Computed values

Crystal  Space group  Case  Theory  Result
NiCo4Rh3  Pmm2  -  mBEEF  magnetic moment per atom 1.30 Bohr magnetons per atom
YCu2O4  I41/a  -1.5% biaxial strain in the (001) plane  GGA-PBEsol  DOS within ~0.4 eV of EF 0.397 states/eV per atom; spin polarisation near the Fermi level 24.51 %; maximum site-projected spin moment 0.226 μB; strain energy 4.528 meV/atom; mean in-plane stress σ∥ (positive = tensile) -4.249 GPa